Calculations on scission of chemisorbed SiH₂I₂ into adsorbed SiH₂I and adsorbed I on CsCl-type RuSi(110) with Ru/Si termination with RPBE//rev-vdW-DF2 (remark: not checked against measurements) yield a reaction energy with each species adsorbed separately of -0.48 eV.

Calculations on the electron-induced dipolar dissociation of gaseous IrFCl₃ into F⁻ and IrCl₃⁺ with r²SCAN-D4//ωB97X-D3(BJ) (remark: not checked against measurements; a ground state's spin is unsure) yield a thermochemical onset at 0 K of 9.48 eV.

With optB88-vdW//rev-vdW-DF2, we obtain for the reaction Si(CH3)(N(C(CH3)(NCH(CH3)2))(CH(CH3)2))* → SiN(C(CH3)(NCH(CH3)2))(CH(CH3)2)* + CH3* on Cu(111) (remark: the same calculation in rev-vdW-DF2 missed its lab check) an activation barrier relative to the adsorbed reactant of 1.27 eV.

Calculations on the gas-phase reaction Ni(CO)3(PMe3) → Ni(CO)3 + PMe3 with PBE0-D3(BJ) yield a R(Ni-P_LG) in the reactant, LG = leaving group of 2.198 Å, a total Wiberg-Mayer bond index to the leaving ligand of 0.30, a reciprocal of the compliance constant of the bond that breaks of 136 N/m, a Bader charge of the leaving ligand in the reactant of 0.24 e and a D_e (frozen fragment geometries) of 182 kJ mol⁻¹.

Calculations on initially bare TiN(111), ending in Ti, after replacing 3.2 N per nm² by 3 Cl each (0.93 nm² cell) with r²SCAN+rVV10 (remark: r2SCAN+rVV10's magnetism here may be an artefact) yield a mean Bader charge before modification of surface Ti bonded to 2 Cl of the added atoms of 1.04 e, a post-modification mean Bader charge of surface Ti bound to 2 added Cl of 1.29 e, an initial mean bond distance to back-bonded N neighbors, intact bonds, for surface Ti that takes up 2 added Cl of 2.059 Å and a final mean length of surviving Ti–N back bonds at surface Ti coordinated by 2 added Cl of 2.046 Å.

Calculations on the gas-phase reaction GaH2Cl → GaH + HCl with PBE0-D3(BJ) yield an absolute value of the TS imaginary frequency of 922 cm^-1, a R_TS(Ga-H) for bond breaking of 1.649 Å, a R_TS(Ga-Cl) for bond breaking of 2.599 Å and a d_TS(Cl-H), forming bond of 1.653 Å.

With transition-state theory on rev-vdW-DF2//r²SCAN+rVV10, we obtain for the etch step (*O)3Si(OH) + H3PO4(g) → (*O)2Si(OH)(OPO(OH)2) + *OH (H3PO4 breaking the Si-O back bond) on a-SiO₂ surface with OH coverage of 4.1 nm⁻² (at the Si that starts bonded to O at 1.59, O at 1.62, O at 1.64 and O at 1.65 Å, whose 1.65 Å bond breaks, 1.45 nm² cell) (remark: r2SCAN+rVV10 missed its lab check on barriers; a higher saddle may lie on the way; one patch of a glass that a learned potential made; one site of one small amorphous model; the surface is metastable, as it has a lower form) a log10 of the reaction rate per free site in s⁻¹ from the gas phase at 1 Torr and 250 °C of 2.1, a log10 of the reaction rate per free site in s⁻¹ from the gas phase at 1 Torr and 600 °C of 1.1, a log10 of the rate constant in s⁻¹ for passage from the adsorbed state through the TS at 25 °C of -5.5, a log10 of the rate constant in s⁻¹ for passage from the adsorbed state through the TS at 250 °C of 2.3 and a log10 of the rate constant in s⁻¹ for passage from the adsorbed state through the TS at 600 °C of 6.4.

Calculations on an interstitial Cd atom in diamond cubic Si (net spin 0 μB at charge +2 and 1 μB at charge +1) with r²SCAN (remark: one charge is never the lowest (negative U); such values missed their lab check) yield an emission linewidth at 0 K for electron capture by the +2 charge state of 0.04 eV and a FWHM at 0 K of the luminescence from hole capture by a centre of charge +1 of 0.04 eV.

With r²SCAN, we obtain for an a-SiO₂ film with TiN(001) top and bottom electrodes and 1.7 × 10¹⁴ extra O atoms/cm² (interface 1) (remark: one small model of the interface) a density per area of N–Si bonds joining the electrode to the oxide of 0.9 per nm², a d_avg(N-Si) across the electrode/oxide interface of 1.71 Å, a density per area of Ti–O bonds joining the electrode to the oxide of 8.6 per nm² and a d_avg(Ti-O) across the electrode/oxide interface of 2.16 Å.

Calculations on Ir₆₅Si₃₅ in amorphous form (melt-quenched, atoms at rest) with PBEsol + Kubo-Greenwood (remark: the same calculation in r2SCAN missed its lab check on glasses; not fully relaxed; a learned potential made the glass) yield a ρ_0 of 206 micro-ohm cm.

With rev-vdW-DF2//r²SCAN+rVV10, we obtain for the reaction N-H* + Mo(NtBu)2(NMe2)2 → N-Mo(NtBu)2(NMe2)* + HNMe2 (Mo(NtBu)2(NMe2)2 = bis(tert-butylimido)bis(dimethylamido)molybdenum) on AlN(0001) with 3/4 ML NH₂ and 1/4 ML NH₃ on the top-layer Al atoms (1.00 nm² cell) (remark: not checked against measurements; the gaseous product is hardly bound there; the polar slab has an unscreened field) a reaction energy from the separated reactants to the adsorbed products of 0.46 eV.

Calculations on hcp Sr (P6₃/mmc) (r2SCAN structure) with r²SCAN with spin–orbit coupling + Boltzmann transport with a constant mean free path (remark: the same calculation in r2SCAN missed its lab check) yield an ordinary R_H at 295 K (H ∥ a, low-field limit, negative if electron-like) of 6.09 ×10⁻¹⁰ m³/C, a R_H (ordinary, B → 0, B ∥ c, T = 295 K, negative if electron-like) of 22.8 ×10⁻¹⁰ m³/C and a directionally averaged low-field Hall coefficient R_0 at T = 295 K of 11.7 ×10⁻¹⁰ m³/C.

With LAK on r²SCAN geometries, we obtain for an In atom (bonded to 5 O; 3.63 Å from the defect) at interstitial H (charge -1; as H on metal; nearest metals Ga at 1.6 Å, Zn at 2.4 Å, Zn at 2.4 Å, Zn at 2.8 Å and In at 3.0 Å) in a-InGaZnO₄ at a low density of 5.24 g/cm³ (remark: such values missed their lab check, which had only other elements; a learned potential made the glass; usually not the lowest form at this charge) a quadrupole coupling constant C_Q of ¹¹⁵In of 260 MHz.

Calculations on a hydroxyl's O at interstitial H (charge +1) in amorphous In-Ga-O with In:Ga = 2:1 with r²SCAN ΔSCF (remark: a learned potential made the glass; without the cell's charged background, about 0.2 eV higher per unit of positive charge; some sites include a lasting rearrangement of the glass) yield an O 1s ⟨ΔE_b⟩ over 8 sites (zero at the mean O binding energy of the film without defects) of 1.58 eV, a lowest of 8 site-resolved oxygen 1s binding-energy shifts, with the oxygen mean in the defect-free film taken as zero of 1.12 eV, a ΔBE(O 1s) relative to the O mean in the defect-free film (max of 8 sites) of 2.08 eV, a mean O 1s core-level binding-energy shift over the 3 sites bonded to 3 In (relative to the O mean in the defect-free film) of 1.62 eV and a relative O 1s binding energy (O mean in the defect-free film set to zero), mean across the 3 sites with 1 In + 2 Ga coordination of 1.80 eV.

With rev-vdW-DF2, we obtain for the band of the bend of OH bonded to three Zn (the lower in wavenumber of 2 such; one mode per cell) at the reacting site after the step O-H* + SiMe3(NMe2) → O-SiMe3* + HNMe2 on hydroxylated wurtzite ZnO(0001), with 5.6 bridging OH per nm² (1.1 nm² cell) (remark: such values missed their lab check in r2SCAN+rVV10; the slab has an unscreened polarization field; the product may have lower forms) a harmonic frequency of 520 cm^-1.

Calculations on TaN (Fm-3m) (in tension along [110], other stresses relaxed) with PBEsol (remark: not checked against measurements; in r2SCAN the structure is unstable, or nearly so, even before it's strained; earlier instabilities weren't tested) yield a critical engineering strain ε_c at peak tensile stress of 7.2 %.